Calculated properties

rhombohedral ordered In0.5Al0.5Sb (space group R3m) was studied in r2SCAN meta-GGA, where its harmonic average of the effective mass of holes over crystal directions equals 0.103 m_e.